Calculated properties

Crystal, Space group, Case, Theory, Remark, Result
"otherwise clean Si(001)-2×1, with one C atom just under the site", -, "reaction BH2* → BH* + H* (decomposition of an adsorbed fragment; the group's H moves to a surface Si atom that is three or more bonds from its site, and its B atom bonds to a surface Si atom that is two bonds from its site) at the two atoms of one dimer (Si-BH2 and Si-H), 2.36 nm² cell", r2SCAN+rVV10, not checked against measurements; the surface rearranged as it relaxed, "reaction energy, E(products) − E(reactants) -0.24 eV"
"GaP (001) (2x4 mixed-dimer reconstruction, otherwise clean)", -, "reaction PH3(g) + CH3* → PH2* + CH4(g) (exchange with a surface group; the molecule's H atom bonds to the surface group's C atom, and the rest of the molecule stays on the surface) at a surface Ga atom, neighbouring P site occupied by H, cell area 2.36 nm²", ωB97M-V//r2SCAN+rVV10, not checked against measurements, "reactant adsorption energy (negative if bound) -0.60 eV; ΔE_rxn from the separated reactants to the separated products -0.79 eV; product-complex energy relative to the separated reactants (products adsorbed, not yet desorbed) -0.93 eV; product desorption energy 0.15 eV"
gas-phase ion-pair formation e⁻ + MoCl3(NCMe)2 → MoCl3(NCMe)⁻ + MeCN⁺ + e⁻, -, NCMe: acetonitrile, B2GP-PLYP-D3(BJ)//ωB97X-D3(BJ), not checked against measurements, thermodynamic energy threshold E_thr at 0 K 11.00 eV
interstitial O2 in a-InGaZnO with In:Ga:Zn = 2:1:3, -, "at a site beside a void where it rests at charge 0 as a triplet O2 molecule, with O bonded to Zn at 2.39 Å, and O bonded to Zn at 2.20 Å, Zn at 2.35 Å", DD-PBE0, "a learned potential made the glass; not checked against measurements, and a related check on crystals missed; one site in one model", trap depth E_c − E_t (2−/0) 1.05 eV; trap depth E_c − E_t (1−/0) 1.02 eV; trap depth E_c − E_t (2−/1−) 1.07 eV
gas-phase reaction Al(Me-amd)(C2H5)2 → Al(C2H5)2 + Me-amd, -, "Me-amd: N,N'-dimethylacetamidinate", rev-vdW-DF2//PBE0-D3(BJ), not checked against measurements, enthalpy change for the reaction at 298 K 469.9 kJ/mol
amorphous InGaZnO4 of low density (5.53 g/cm³), -, "Ga atom (with a share of the trapped electrons; neighbours O at 1.87, 1.87 and 1.88 Å; nearest metal In at 2.60 Å; 3.42 Å from the defect) at interstitial H (charge -1; as a hydroxyl; nearest metals Zn at 2.3 Å, In at 2.6 Å, Zn at 2.9 Å, In at 2.9 Å and Ga at 2.9 Å)", LAK on r2SCAN geometries, "such values missed their lab check; a learned potential made the glass; metals trap two of the electrons, and in HSE06 such forms are almost never as stable as charge +1; the sign means little, as η is near 1", nuclear quadrupole coupling constant C_Q of ⁷¹Ga -15.6 MHz; electric-field-gradient (EFG) asymmetry η 0.83
the reaction H2* → 2 H* on Ru(0001) precovered with 2.0 tmm per nm², -, "1.02 nm² cell, tmm: trimethylenemethane", r2SCAN+rVV10//rev-vdW-DF2, not checked against measurements, "surface reaction energy ΔE, each adsorbate in its own cell -0.89 eV"
the transition state of the gas-phase oxidative addition Rh(acac) + H2O → RhH(acac)(OH), -, triplet path; acac: acetylacetonate, ωB97X-D3(BJ), -, O-H distance (breaking bond) 1.44 angstrom; O-H Mayer bond order (breaking bond) 0.33; interatomic distance R(Rh-O) of the incipient bond 2.03 angstrom; MBO of the forming Rh–O bond 0.61; interatomic distance R(Rh-H) of the incipient bond 1.58 angstrom; MBO of the forming Rh–H bond 0.65
"hydroxylated α-cristobalite SiO2(101) (single silanols, 4.9 OH/nm²)", -, "band of the Si-O stretch of O bonded to Hf and Si (mixed with the Hf-O stretch of O bonded to Hf and Si; motion of the slab's own bonds; one mode per cell) at the reacting site after the step O-HfCl3* + H2S → O-HfCl2(SH)* + HCl (earlier: HfCl4 binds at O-H and loses Cl as HCl), 1.6 nm² per periodic cell", rev-vdW-DF2, such values missed their lab check in r2SCAN+rVV10; the product may have lower forms, harmonic frequency 996 cm-1
InP, -, "substitutional O impurity at the P site, q = -1, n_def = 1 × 10²⁰ cm⁻³, no scattering by free carriers", r2SCAN + T-matrix and Boltzmann transport, this method missed its lab check on dopants that give free carriers; the defect's scattering is probably a little low, mean defect scattering rate of 0.5 THz phonons 0.094 ns⁻¹; mean defect scattering rate of 1 THz phonons 2.5 ns⁻¹; mean defect scattering rate of 1.5 THz phonons 42 ns⁻¹; mean defect scattering rate of 2 THz phonons 64 ns⁻¹; mean defect scattering rate of 3 THz phonons 41 ns⁻¹
splitting of CNC(CH2)NC* into co-products CH2CNC* and CN* on the (0001) face of cobalt, -, -, optB88-vdW//rev-vdW-DF2, not checked against measurements, "surface reaction energy ΔE, each adsorbate in its own cell 0.38 eV"
isolated Ni atom on free-standing monolayer 1H-MoS2 with one Nb-for-Mo substitution, -, as adsorbed, r2SCAN+rVV10, -, Bader charge on the Ni atom 0.58 e; Hirshfeld spin moment of Ni 0.84 μ_B; total spin moment of the cell 1 μ_B; distance of closest approach between Ni and S atoms 2.17 angstrom; distance of closest approach between Ni and Nb atoms 2.64 angstrom
bare RuAl (110) substrate, -, "surface Al atom (bonded to 6 Ru and 3 Al, and to Co of the adsorbate; level with the adsorbate-free surface's top heavy atom; one of 2 alike) beside intact adsorbed CoCp2, areal coverage of 1.00 per square nanometer", RPBE ΔSCF on r2SCAN+rVV10 geometries, "its lab check passed, but had no case like this; partly dissociated, with a bond stretched by over 18%; at best metastable, as a reacted form is lower", Al 2p3/2 relative binding energy (substrate line set to zero) 0.44 eV
amorphous InGaZnO_x (In/Ga/Zn molar ratio 1/1/4), -, "O atom (neighbours Zn at 1.90 Å (which has 4 O), Zn at 1.91 Å (4 O), Zn at 1.92 Å (4 O); 3.19 Å from the defect) at an O vacancy holding one H (charge +1; as H on metal; the missing O was bonded to 1 Ga and 2 Zn; nearest metals Ga at 1.7 Å, Zn at 1.9 Å, Zn at 2.9 Å, Ga at 3.4 Å and Zn at 3.4 Å)", LAK on r2SCAN geometries, such values missed their lab check; a learned potential made the glass, C_Q (e²qQ/h) of ¹⁷O 3.79 MHz; electric-field-gradient (EFG) asymmetry η 0.63
Se vacancy near the interface of amorphous HfO2 on monolayer WSe2, -, 1.6 Å from interface 1 in monolayer WSe2, HSE06+D3(BJ), one site in one model; shallow levels aren't counted, most stable charge state for E_F at the valence band maximum of monolayer WSe2 0.00 e; q_stable (E_F = E_CBM of monolayer WSe2) -2 e
wurtzite GaN with Sc on 8.33% of the cation sites, -, "(0001) film at -3% biaxial strain, one quasi-random Ga44Sc4N48 cell", r²SCAN, not checked against measurements, "ε_11^S (static, ⊥ c) 9.27; static dielectric constant along c at fixed strain 10.64"
isolated system of one neutral hydrogen atom and one neutral helium atom, -, "collision treated classically, repulsive wall only, lowest state found, as a function of relative translational energy", scalar-relativistic CCSD(T), not checked against measurements, momentum-transfer cross section at 100 eV 0.119 Å²; momentum-transfer cross section at 300 eV 0.0329 Å²
Al replacing Mo at the (114)[1-10] STGB in C11b MoSi2, -, "Mo substitutional site, 2.6 Å off the boundary plane, 1 solute/0.81 nm²", r²SCAN, not checked against measurements, E_seg vs. substitutional solute in bulk MoSi2 (E_seg < 0: segregation favored) -1.22 eV
the reaction Mo(CH2CHCH2)Cp(CO)2* → Mo(cyclo[CCHCHCHCH])(CH2CHCH2)(CO)2* + H* on Mo(110) precovered with 1.7 CH2CHCH2 per nm², -, 1.75 nm² cell, harmonic transition-state theory on rev-vdW-DF2, "this method missed its lab check on clean surfaces' barriers; an adsorbed state may be short-lived; may be too fast, as any rise to the separated fragments isn't counted", base-10 logarithm of the forward reaction rate constant in s⁻¹ at 200 °C 2.2; base-10 logarithm of the forward reaction rate constant in s⁻¹ at 300 °C 4.0; base-10 logarithm of the forward reaction rate constant in s⁻¹ at 400 °C 5.3
amorphous InGaZnO_x (In/Ga/Zn molar ratio 1/2/1), -, nearest metal to an H on metal at an O vacancy holding one H (charge -1; with two electrons trapped on metals), HSE06 ΔSCF on r2SCAN geometries, "not checked against measurements; a learned potential made the glass; without the cell's charged background, about 0.2 eV higher per unit of positive charge; some sites may ionize in a larger cell; some sites aren't minima in HSE06; some sites include a lasting rearrangement of the glass; most sites are probably less stable than at charge +1", "Ga 2p core-level shift (CLS) averaged over 8 Ga sites and referenced to the mean Ga binding energy in the defect-free film -0.34 eV; lowest shift in Ga 2p core-electron binding energy (ΔCEBE) among 8 gallium sites, measured from the gallium mean in the defect-free film -0.68 eV; Ga 2p core-level shift (CLS) from the mean Ga 2p BE of the defect-free film, maximum across the 8 sites that are Ga -0.13 eV"
ring-C6 adsorbed on Ni-terminated δ-Ni2Si(100) (axes b < a < c), -, ring-C6: a ring of bare carbon atoms, rev-vdW-DF2, -, Bader net charge Q_ads -2.04 e; ΔΦ (after minus before adsorption) at one adsorbate per 1.05 nm² 0.33 eV; maximum harmonic vibrational wavenumber of the adsorbate 1358 cm-1
MgO, Fm-3m, "knocked-on oxygen atom, 6-fold coordinated by Mg, 184 atoms in the cell, 0 K, knock-on direction ≈3° from [100] and 3° from an outward bond vector, Mg atom 2.1 Å ahead and 0.1 Å off that line, one run with recoil energy 106 eV", r2SCAN molecular dynamics, -, potential energy increase ΔU with respect to the ideal lattice after 2.52 fs 14.59 eV; potential energy increase ΔU with respect to the ideal lattice after 3.83 fs 53.36 eV; potential energy increase ΔU with respect to the ideal lattice after 5.47 fs 54.60 eV; potential energy increase ΔU with respect to the ideal lattice after 8.35 fs 26.28 eV; potential energy increase ΔU with respect to the ideal lattice after 12.19 fs 27.43 eV; potential energy increase ΔU with respect to the ideal lattice after 18.81 fs 31.94 eV
InSb, F-43m, "antiphase boundary on (110), after sliding sideways from the ideal structure, under 3% compressive strain along the plane's normal, counting the work against that constant stress", r²SCAN, -, expansion normal to the fault plane 0.026 angstrom
beta-Si3N4, -, "substitutional Ta impurity at the Si site, charge +1, atom: Si with 4 N at 1.72 to 1.76 Å, 3.0 Å from the defect", r²SCAN, -, net Bader charge on Si in the ground state 3.09 e; shift in the QTAIM atomic charge of Si from its value in the defect-free crystal 0.01 e